r2SCAN+rVV10 run on P42/mnm ZnSb2O6(100) on F-43m GaN(110) finished: ideal work of separation (W_sep) = 3.62 J/m², shortest interfacial contact distance = 1.83 Å, interface dipole potential step ΔV = 1.49 eV
r2SCAN+rVV10 run on TiSi2(111) (Fddd) deposited on trirutile MgSb2O6(100) (remark: this method failed a lab check: work of separation) finished: ideal work of separation (W_sep) = 2.49 J/m²
r2SCAN+rVV10 run on Pm-3m BaSnO3(100) on Fd-3m Si(100) finished: ideal work of separation (W_sep) = 3.11 J/m², shortest interfacial contact distance = 1.62 Å, interface dipole potential step ΔV = -0.803 eV
r2SCAN+rVV10 run on hexagonal Ru(0001) deposited on rhombohedral CdCl2(0001), lattice match 2 (remark: this method failed a lab check: work of separation) finished: ideal work of separation (W_sep) = 0.728 J/m²
r2SCAN+rVV10 run on cubic SrTiO3(110) deposited on cubic La2Hf2O7(110) finished: ideal work of separation (W_sep) = 1.03 J/m², shortest interfacial contact distance = 2.01 Å, interface dipole potential step ΔV = 0.751 eV
r2SCAN+rVV10 run on cubic NaCl(100) deposited on rhombohedral RbNdS2(10-14) finished: ideal work of separation (W_sep) = 0.322 J/m², shortest interfacial contact distance = 2.91 Å, interface dipole potential step ΔV = 0.106 eV
r2SCAN+rVV10 run on Im-3m Fe(100) on P42/mnm GeO2(100) (remark: this method failed a lab check: work of separation) finished: ideal work of separation (W_sep) = 2.36 J/m²
r2SCAN+rVV10 run on C2/c LuNbO4(010) on P42/nmc HfO2(001) finished: ideal work of separation (W_sep) = 2.98 J/m², shortest interfacial contact distance = 2.29 Å, interface dipole potential step ΔV = -0.311 eV
r2SCAN+rVV10 run on cubic Xe(100) deposited on cubic RuSe2(100) finished: ideal work of separation (W_sep) = 0.295 J/m², shortest interfacial contact distance = 3.26 Å, interface dipole potential step ΔV = -1.03 eV
r2SCAN+rVV10 run on cubic CaO(100) deposited on rhombohedral CdCN2(01-12) finished: ideal work of separation (W_sep) = 0.975 J/m², shortest interfacial contact distance = 2.35 Å, interface dipole potential step ΔV = -1.15 eV
r2SCAN+rVV10 run on cubic Li2S(111) deposited on hexagonal PbI2(0001) [4H polytype] finished: ideal work of separation (W_sep) = 0.194 J/m², shortest interfacial contact distance = 3.05 Å, interface dipole potential step ΔV = -0.0574 eV
r2SCAN+rVV10 run on rhombohedral Al2O3(0001) deposited on hexagonal MoS2(0001), lattice match 2 finished: ideal work of separation (W_sep) = 0.468 J/m², shortest interfacial contact distance = 2.68 Å, interface dipole potential step ΔV = 0.402 eV